Simulation summary

- Sc₉Mg₃O₂ (scandium magnesium oxide) in P3̄m1, #164, (0001) slab, terminated by Sc₃Mg over O: r2SCAN surface energy per unit area 1.20 J m⁻²
- O₅Sb₂Sr₂ in Pnma, #62, (100) slab, terminated by O over 2 Sb: r2SCAN surface energy per unit area 0.16 J m⁻²
- C14 Al₂Zr, (101̄1) slab, terminated by half a plane of Al over 2 Al: r2SCAN surface energy per unit area 1.89 J m⁻²
- BaCaFe₄O₈ (barium calcium iron oxide) in P3̄1m, #162, (0001) slab, terminated by half a plane of BaO₂ over 2 Fe: r2SCAN+U surface energy per unit area 1.31 J m⁻²
- β-P₄Ru, (112̄) slab, terminated by P over P, 2 P, P, P and 3 Ru: r2SCAN surface energy per unit area 1.22 J m⁻²
- Ba2Zn3As2O2 in I4/mmm, (105) surface, ending in half a plane of O over Zn: r2SCAN surface energy per unit area 0.55 J m⁻²
- Se₂Te in C2, #5, (100) slab, terminated by Se over Te: r2SCAN+rVV10 surface energy per unit area 0.20 J m⁻²
- B2 RhGa in Pm-3m, (111) surface, ending in half a plane of Rh over Ga: r2SCAN surface energy per unit area 1.59 J m⁻²
- ZrFe₄P₂ (zirconium iron phosphide) in P4₂/mnm, #136, (100) slab, terminated by P over Fe: r2SCAN surface energy per unit area 1.98 J m⁻²
- Si2NCl5 in P21/c, (011) surface, ending in Cl over Cl, Cl, Cl and Si2Cl: r2SCAN+rVV10 surface energy per unit area 0.08 J m⁻²
- Sr₂MgMoO₆ (strontium magnesium molybdenum oxide) in I4/m, #87, (101) slab, terminated by half a plane of Mg over O: r2SCAN surface energy per unit area 1.35 J m⁻²
- Sc2CrC3 in Pbam, (131) surface, ending in C over CrC2: r2SCAN surface energy per unit area 1.86 J m⁻²
- GeIn₂Te in I4̄2d, #122, (110) slab, terminated by In over GeTe: r2SCAN+rVV10 surface energy per unit area 0.57 J m⁻²
- SrBeF₄ (strontium beryllium fluoride) in P2₁/c, #14, (111̄) slab, terminated by F (out of 3 F) over 2 F (out of 3 F) and Sr: r2SCAN surface energy per unit area 0.50 J m⁻²
- intermetallic La₄Pt₂Bi in Cmcm, #63, (001) slab, terminated by half a plane of LaBi over La: r2SCAN surface energy per unit area 0.76 J m⁻²
- Sr4RhO6 in R-3c, (11-20) surface, ending in 2 Sr over 2 O: r2SCAN surface energy per unit area 0.89 J m⁻²
- SmPdGa in Pnma, (100) surface, ending in Sm over Ga: r2SCAN surface energy per unit area 1.30 J m⁻²
- Fe3Ge4 in C2/m, (31-2) surface, ending in Ge over Fe: r2SCAN surface energy per unit area 1.32 J m⁻²
- Sr5Nb5O17 in Pnnm, (100) surface, ending in O (out of 5 O) over 4 O (out of 5 O) and O: r2SCAN surface energy per unit area 1.26 J m⁻²
- CoMnO₃ (cobalt manganese oxide) in R3̄, #148, (0001) slab, terminated by Co over 3 O: r2SCAN+U surface energy per unit area 0.92 J m⁻²
- BaNbF7 in P21/m, (010) surface, ending in F over F and BaNbF3: r2SCAN surface energy per unit area 0.30 J m⁻²
- C15 W₂Zr, (110) slab, terminated by half a plane of W over ZrW: r2SCAN surface energy per unit area 3.20 J m⁻²
- ScTi2N in Cmmm, (010) surface, ending in Ti over ScN: r2SCAN surface energy per unit area 2.26 J m⁻²
- CdHgSTe in R3m, #160, (112̄0) slab, terminated by CdHgSTe over CdHgSTe: r2SCAN+rVV10 surface energy per unit area 0.28 J m⁻²
- CeCo4B4-type B₄Rh₄Y, (100) slab, terminated by B over half a plane of Rh and YRh₂B₂: r2SCAN surface energy per unit area 2.28 J m⁻²
- Rb₃TiF₇ (rubidium titanium fluoride) in P4/mbm, #127, (110) slab, terminated by half a plane of Rb₂F₂ over Rb: r2SCAN surface energy per unit area 0.25 J m⁻²
- SmRuSi (samarium ruthenium silicide) in P4/nmm, #129, (103) slab, terminated by Si (out of RuSi) over Sm, Ru (out of RuSi) and RuSi: r2SCAN surface energy per unit area 1.29 J m⁻²
- Cu₂RuO₅ (copper ruthenium oxide) in C2/m, #12, (111̄) slab, terminated by O over half a plane of Cu and O: r2SCAN surface energy per unit area 0.41 J m⁻²
- H₄Na₂O₄Zn in P2₁/c, #14, (010) slab, terminated by H over Na, H (out of OH₂), O, OH (out of OH₂) and OH: r2SCAN surface energy per unit area 0.46 J m⁻²
- CdI2-type I₂V in P3̄m1, #164, (011̄3) slab, terminated by I over V: r2SCAN+U+rVV10 surface energy per unit area 0.30 J m⁻²
- CaZnSi in P63/mmc, (0001) surface, ending in half a plane of Ca over ZnSi: r2SCAN surface energy per unit area 1.04 J m⁻²
- Cs3Tl2Cl9 in R-3c, (10-11) surface, ending in Cl (out of CsCl3) over CsCl2 (out of CsCl3) and Tl: r2SCAN+rVV10 surface energy per unit area 0.24 J m⁻²